Calculated properties

| compound | symmetry | method | result |
|---|---|---|---|
| TlAu3O6 | C2/m | r2SCAN+rVV10 | hole density-of-states effective mass 1.3 m0; valence-band effective DOS at 300 K 3.7e+19 per cm³; energy spacing of the two uppermost valence bands 0.27 eV |
| SrB₂Se₄ | P2₁/c | r²SCAN | Vzz(Sr) -2.75 ×10²¹ V/m²; EFG asymmetry parameter η at the Sr site 0.18; modulus of the strontium nuclear quadrupole coupling e²Qq/h 20.3 MHz; highest pure quadrupole resonance frequency of strontium 3.37 MHz |
| ZnNaP | P4/nmm | r²SCAN | electron effective mass for density of states calculations 0.50 m0; Nc at 300 K 9e+18 per cm³; gap to the next-higher conduction band 0.46 eV; mh* 0.45 m0; hole density-of-states effective mass 2.1 m0; valence-band effective DOS at 300 K 7.4e+19 per cm³ |
| V₂YGdO₈ | I4̄m2 | r²SCAN | volume per atom 13.5 Å3/atom |
| IrHf₂Ge | P2₁/m | r²SCAN | stiffness matrix element C44 95.4 GPa; stiffness matrix element C55 62.0 GPa; stiffness matrix element C66 97.9 GPa; stiffness matrix element C15 -29.5 GPa; stiffness matrix element C25 -5.4 GPa; stiffness matrix element C35 -20.1 GPa |
| pyrochlore Zr₂Sm₂O₇ | - | r²SCAN | average QTAIM charge of Sm 2.24 e; average QTAIM charge of Zr 2.68 e; average QTAIM charge of O -1.41 e |
| ZnMg₁₁Ba | C2/m | r²SCAN | ħω_p 4.07 eV; vF,rms 6.49 ×10⁵ m/s; figure of merit ρ0λ 21.0 ×10⁻¹⁶ Ω m²; min. plasma freq. 3.50 eV; max. plasma freq. 4.89 eV; ρλ product along the best axis 15.4 ×10⁻¹⁶ Ω m² |
| MgTi₂O₁₀P₂ | P2₁/c | r²SCAN | modulus of the titanium nuclear quadrupole coupling e²Qq/h 30.8 MHz; highest pure quadrupole resonance frequency of titanium 6.42 MHz; Vzz(P) 0.58 ×10²¹ V/m²; EFG asymmetry parameter η at the P site 0.74 |
| Re₂MnK₃O₉ | P3̄m1 | r2SCAN+U | average Bader volume of K 15.7 Å^3; average Bader volume of Mn 9.4 Å^3; average Bader volume of Re 9.1 Å^3; average Bader volume of O 12.6 Å^3 |
| Ca4SbTe3 | Pm-3m | r2SCAN+rVV10 | unscreened Drude plasma energy 2.22 eV; lowest plasmon energy ħω_pl 1.17 eV; optical transparency window width ΔE above the plasmon 0.00 eV; solar absorptance of an opaque sample 76 %; daylight transmittance of a 10 nm film 89 %; ⟨ε2^inter⟩ (800–2500 nm) 5.4 |
| SrCa2ZnO4 | Cmcm | r²SCAN | Vzz(Sr) 2.36 ×10²¹ V/m²; EFG asymmetry parameter η at the Sr site 0.23; modulus of the strontium nuclear quadrupole coupling e²Qq/h 17.4 MHz; highest pure quadrupole resonance frequency of strontium 2.89 MHz; Vzz(Ca) 1.55 ×10²¹ V/m²; EFG asymmetry parameter η at the Ca site 0.28 |
| TaScBa₂S₆ | P2₁/c | r²SCAN | volume per atom 24.0 Å3/atom |